{"compound": "BiCaO3", "space_group": "C2/m, No. 12", "method": "r²SCAN", "energy above hull [meV/atom]": 61, "cohesive energy [eV/atom]": 4.53, "density [g/cm³]": 6.69, "formation energy with spin-orbit coupling [eV/atom]": -1.857}
{"compound": "CsIrHBr6", "space_group": "P1", "method": "r2SCAN+rVV10", "electron mass (at 4° from the normal to the bc plane) [m_e]": 3.0, "electron mass (at 4° from [011]) [m_e]": 19, "electron mass (at 8° from [01−1]) [m_e]": 36}